Computed values

Q: What does r2SCAN+U give for CaV2O4 in P1, no. 1?
A: The V 3d electron count per atom (filled states) is 3.1, the occupied V 3d band center relative to the valence band maximum is -2.65 eV, the O 2p electron count per atom (filled states) is 5.1 and the occupied O 2p band center relative to the valence band maximum is -4.44 eV.

Q: What does r2SCAN+rVV10 give for Y2SnI2 in P-3m1, no. 164?
A: The Y 4d electron count per atom (filled states) is 1.9, the occupied Y 4d band center relative to the valence band maximum is -2.56 eV, the Sn 5s electron count per atom (filled states) is 1.4, the occupied Sn 5s band center relative to the valence band maximum is -7.05 eV, the Sn 5p electron count per atom (filled states) is 3.3 and the occupied Sn 5p band center relative to the valence band maximum is -1.40 eV.

Q: What does r2SCAN+rVV10 give for Sc2In3UTe6 in C2/m, no. 12?
A: The U 5f electron count per atom (filled states) is 3.2, the occupied U 5f band centre relative to E_F is -0.76 eV, the Te 5s electron count per atom (filled states) is 1.7, the occupied Te 5s band centre relative to E_F is -11.88 eV, the Te 5p electron count per atom (filled states) is 4.5 and the occupied Te 5p band centre relative to E_F is -3.46 eV.

Task: estimate the r2SCAN+rVV10 result for C12H14Br2CuN2 in P21/c.
Answer: N 2p electron count per atom (filled states) 3.5, occupied N 2p band center relative to the valence band maximum -5.28 eV, H 1s electron count per atom (filled states) 0.7, occupied H 1s band center relative to the valence band maximum -5.99 eV, Cu 3d electron count per atom (filled states) 9.4 and occupied Cu 3d band center relative to the valence band maximum -2.29 eV

Q: What does DFT (r2SCAN) give for BiHfSbO6 in P-31c, no. 163?
A: The Sb 5s electron count per atom (filled states) is 0.7, the occupied Sb 5s band center relative to the valence band maximum is -8.26 eV, the Sb 5p electron count per atom (filled states) is 1.0, the occupied Sb 5p band center relative to the valence band maximum is -5.16 eV, the O 2p electron count per atom (filled states) is 5.0 and the occupied O 2p band center relative to the valence band maximum is -2.98 eV.

Q: What does DFT (r2SCAN) give for Ti6CP2 in C2/m, no. 12?
A: The Ti 3d electron count per atom (filled states) is 3.0, the occupied Ti 3d band centre relative to E_F is -1.88 eV, the C 2p electron count per atom (filled states) is 3.4, the occupied C 2p band centre relative to E_F is -3.51 eV, the P 3p electron count per atom (filled states) is 3.9 and the occupied P 3p band centre relative to E_F is -4.30 eV.

Task: estimate the DFT (r2SCAN) result for MnNi5 in P-62m, no. 189.
Answer: Mn 3d electron count per atom (filled states) 5.7, occupied Mn 3d band centre relative to E_F -2.59 eV, Ni 3d electron count per atom (filled states) 8.8 and occupied Ni 3d band centre relative to E_F -2.20 eV

Task: estimate the DFT (r2SCAN) result for Li3BiO3 in P-1, no. 2.
Answer: Bi 6s electron count per atom (filled states) 1.5, occupied Bi 6s band center relative to the valence band maximum -8.27 eV, Bi 6p electron count per atom (filled states) 1.7, occupied Bi 6p band center relative to the valence band maximum -2.99 eV, O 2p electron count per atom (filled states) 5.2 and occupied O 2p band center relative to the valence band maximum -1.80 eV

Task: estimate the r2SCAN+rVV10 result for Rb6MgCl8 in Fm-3m, no. 225.
Answer: Rb 4p electron count per atom (filled states) 6.0, occupied Rb 4p band center relative to the valence band maximum -8.38 eV, Cl 3p electron count per atom (filled states) 5.8 and occupied Cl 3p band center relative to the valence band maximum -0.65 eV

Q: What does r2SCAN+rVV10 give for Ag6Te2Se in C2/c, no. 15?
A: The Ag 4d electron count per atom (filled states) is 9.9, the occupied Ag 4d band centre relative to E_F is -4.62 eV, the Te 5s electron count per atom (filled states) is 1.9, the occupied Te 5s band centre relative to E_F is -11.54 eV, the Te 5p electron count per atom (filled states) is 4.6 and the occupied Te 5p band centre relative to E_F is -3.04 eV.

Task: estimate the r2SCAN+U result for SrNiP2O7 in P2_1/c, no. 14.
Answer: Ni 3d electron count per atom (filled states) 8.2, occupied Ni 3d band center relative to the valence band maximum -2.31 eV, P 3p electron count per atom (filled states) 1.1, occupied P 3p band center relative to the valence band maximum -5.29 eV, O 2p electron count per atom (filled states) 5.1 and occupied O 2p band center relative to the valence band maximum -2.90 eV

Q: What does DFT (r2SCAN) give for Y3Mg3Au2Zn in P-62m, no. 189?
A: The Y 4d electron count per atom (filled states) is 2.3, the occupied Y 4d band centre relative to E_F is -1.92 eV, the Au 5d electron count per atom (filled states) is 9.6, the occupied Au 5d band centre relative to E_F is -5.09 eV, the Zn 3d electron count per atom (filled states) is 10 and the occupied Zn 3d band centre relative to E_F is -7.45 eV.

Task: estimate the DFT (r2SCAN) result for ordered Ta0.8Nb0.2Rh in P4/mmm, no. 123.
Answer: Ta 5d electron count per atom (filled states) 3.9, occupied Ta 5d band centre relative to E_F -2.68 eV, Nb 4d electron count per atom (filled states) 4.2, occupied Nb 4d band centre relative to E_F -2.42 eV, Rh 4d electron count per atom (filled states) 8.2 and occupied Rh 4d band centre relative to E_F -3.13 eV

Q: What does DFT (r2SCAN) give for Sc4MgAu5 in P4/mmm?
A: The Sc 3d electron count per atom (filled states) is 1.9, the occupied Sc 3d band centre relative to E_F is -2.51 eV, the Au 5d electron count per atom (filled states) is 9.6 and the occupied Au 5d band centre relative to E_F is -5.19 eV.

Task: estimate the DFT (r2SCAN) result for quaternary Heusler MnFeNiGa in F-43m.
Answer: Ga 4s electron count per atom (filled states) 1.3, occupied Ga 4s band centre relative to E_F -7.59 eV, Ga 4p electron count per atom (filled states) 2.8 and occupied Ga 4p band centre relative to E_F -3.75 eV

Task: estimate the r2SCAN+U result for Zn2CoPoO6 in C2/c, no. 15.
Answer: Zn 3d electron count per atom (filled states) 9.9, occupied Zn 3d band center relative to the valence band maximum -4.98 eV, Co 3d electron count per atom (filled states) 7.1, occupied Co 3d band center relative to the valence band maximum -2.55 eV, Po 6p electron count per atom (filled states) 1.3 and occupied Po 6p band center relative to the valence band maximum -5.67 eV

Task: estimate the r2SCAN+rVV10 result for VSbTe4 in C2/m, no. 12.
Answer: V 3d electron count per atom (filled states) 3.8, occupied V 3d band centre relative to E_F -1.48 eV, Sb 5s electron count per atom (filled states) 1.7, occupied Sb 5s band centre relative to E_F -9.44 eV, Sb 5p electron count per atom (filled states) 2.8 and Te 5s electron count per atom (filled states) 1.9

Q: What does DFT (r2SCAN) give for MnNi6Ge in P4/mmm, no. 123?
A: The Ge 4p electron count per atom (filled states) is 3.2 and the occupied Ge 4p band centre relative to E_F is -4.99 eV.

Task: estimate the DFT (r2SCAN) result for Ca4SnS5 in I4/mmm, no. 139.
Answer: Sn 5s electron count per atom (filled states) 1.9, occupied Sn 5s band center relative to the valence band maximum -6.16 eV, Sn 5p electron count per atom (filled states) 1.7, S 3p electron count per atom (filled states) 5.3 and occupied S 3p band center relative to the valence band maximum -3.60 eV

Q: What does r2SCAN+rVV10 give for Mg2ScCl6 in P-1, no. 2?
A: The Sc 3d electron count per atom (filled states) is 1.6, the occupied Sc 3d band center relative to the valence band maximum is -2.90 eV, the Cl 3p electron count per atom (filled states) is 5.6 and the occupied Cl 3p band center relative to the valence band maximum is -5.89 eV.

Task: estimate the r2SCAN+rVV10 result for V2Se3 in C2/m, no. 12.
Answer: V 3d electron count per atom (filled states) 3.9, occupied V 3d band center relative to the valence band maximum -1.90 eV, Se 4p electron count per atom (filled states) 4.4 and occupied Se 4p band center relative to the valence band maximum -3.23 eV

Q: What does r2SCAN+rVV10 give for C18H16FNO2S2 in P-1, no. 2?
A: The C 2p electron count per atom (filled states) is 2.8, the occupied C 2p band center relative to the valence band maximum is -4.88 eV, the H 1s electron count per atom (filled states) is 0.7, the occupied H 1s band center relative to the valence band maximum is -5.51 eV, the O 2p electron count per atom (filled states) is 4.8 and the occupied O 2p band center relative to the valence band maximum is -3.50 eV.

Q: What does DFT (r2SCAN) give for LaRhPd in Imma, no. 74?
A: The Pd 4d electron count per atom (filled states) is 9.2 and the occupied Pd 4d band centre relative to E_F is -3.37 eV.

Task: estimate the r2SCAN+rVV10 result for Cs2YUSe4 in P2/m, no. 10.
Answer: Cs 5p electron count per atom (filled states) 6.0, occupied Cs 5p band center relative to the valence band maximum -10.21 eV, Y 4d electron count per atom (filled states) 1.7, U 6d electron count per atom (filled states) 2.0, U 5f electron count per atom (filled states) 3.2 and occupied U 5f band center relative to the valence band maximum -0.37 eV

Task: estimate the DFT (r2SCAN) result for ZrAgSn in Pnma, no. 62.
Answer: Zr 4d electron count per atom (filled states) 3.2, occupied Zr 4d band centre relative to E_F -2.02 eV, Ag 4d electron count per atom (filled states) 9.7, occupied Ag 4d band centre relative to E_F -5.79 eV, Sn 5s electron count per atom (filled states) 1.4 and occupied Sn 5s band centre relative to E_F -8.37 eV

Task: estimate the DFT (r2SCAN) result for La5Co2Al2 in Pbam, no. 55.
Answer: Al 3p electron count per atom (filled states) 2.1 and occupied Al 3p band centre relative to E_F -1.56 eV

Task: estimate the DFT (r2SCAN) result for AcInO2Se in P2_1/m, no. 11.
Answer: Ac 5f electron count per atom (filled states) 0.4, occupied Ac 5f band center relative to the valence band maximum -2.33 eV, O 2p electron count per atom (filled states) 4.8, occupied O 2p band center relative to the valence band maximum -2.68 eV, Se 4p electron count per atom (filled states) 4.6 and occupied Se 4p band center relative to the valence band maximum -1.04 eV

Task: estimate the DFT (r2SCAN) result for FePd2Pt in P4/mmm, no. 123.
Answer: Fe 3d electron count per atom (filled states) 6.5, occupied Fe 3d band centre relative to E_F -3.44 eV, Pd 4d electron count per atom (filled states) 9.3, occupied Pd 4d band centre relative to E_F -3.13 eV, Pt 5d electron count per atom (filled states) 9.0 and occupied Pt 5d band centre relative to E_F -2.80 eV

Q: What does DFT (r2SCAN) give for LiSrYS3 in C2/m, no. 12?
A: The Y 4d electron count per atom (filled states) is 1.8, the S 3p electron count per atom (filled states) is 5.1 and the occupied S 3p band center relative to the valence band maximum is -1.67 eV.

Q: What does DFT (r2SCAN) give for EuCu4Al8 in I4/mmm, no. 139?
A: The Eu 5d electron count per atom (filled states) is 2.5, the occupied Eu 5d band centre relative to E_F is -3.13 eV, the Eu 4f electron count per atom (filled states) is 6.8, the occupied Eu 4f band centre relative to E_F is -0.55 eV, the Cu 3d electron count per atom (filled states) is 9.7 and the occupied Cu 3d band centre relative to E_F is -4.20 eV.

Task: estimate the r2SCAN+rVV10 result for RbK2PaI8 in P2/m.
Answer: Rb 4p electron count per atom (filled states) 6.0, occupied Rb 4p band center relative to the valence band maximum -10.56 eV, K 3p electron count per atom (filled states) 6.0, occupied K 3p band center relative to the valence band maximum -13.34 eV, Pa 6d electron count per atom (filled states) 2.8 and Pa 5f electron count per atom (filled states) 1.7

Q: What does r2SCAN+rVV10 give for C4H6BF4LiO2 in P2_12_12_1, no. 19?
A: The O 2p electron count per atom (filled states) is 4.6, the occupied O 2p band center relative to the valence band maximum is -2.99 eV, the F 2p electron count per atom (filled states) is 5.6 and the occupied F 2p band center relative to the valence band maximum is -3.94 eV.